At the r2SCAN level, cubic TlMgCa2 in Fm-3m shows a formation enthalpy of -0.33 eV/atom. At the r2SCAN level, nordenskiöldine (CaSnB2O6) shows a formation enthalpy of -2.63 eV/atom. According to r2SCAN, tetragonal titanium monoselenide in I41md has a formation enthalpy of -1.27 eV/atom. As measured, TiSe (phase not stated) has a formation enthalpy of -222 kJ/mol, or -1.15 eV/atom (298.15 K, provisional value, uncertainty 42 kJ/mol, phase homogeneity range uncertain, calorimetry). According to r2SCAN, orthorhombic lanthanum nitride in Cmcm has a formation enthalpy of -1.38 eV/atom. Experiment gives LaN (Fm-3m) a formation enthalpy of -301.7 kJ/mol (298 K). At the r2SCAN level, rhombohedral Ni11P5 in R3 shows a formation enthalpy of -0.40 eV/atom. According to PBEsol, orthorhombic Zr2ScGe in Cmcm has a formation enthalpy of -0.52 eV/atom. According to r2SCAN, perovskite praseodymium gallate has a formation enthalpy of -2.90 eV/atom. According to r2SCAN, trigonal CeNa2P2 in P-3m1 has a formation enthalpy of -0.96 eV/atom. According to r2SCAN, RbKGe2I6 in P1 has a formation enthalpy of -0.88 eV/atom. At the r²SCAN+rVV10 level, orthorhombic trititanium pentoxide in Immm shows a formation enthalpy of -3.21 eV/atom. Measurements on Ti3O5 (C2/m) find a formation enthalpy of -2459.4 kJ/mol (298 K). At the r2SCAN level, orthorhombic NbSr2N3 in Cmc21 shows a formation enthalpy of -1.29 eV/atom. According to r2SCAN, hexagonal AuBaGe in P-6m2 has a formation enthalpy of -0.72 eV/atom.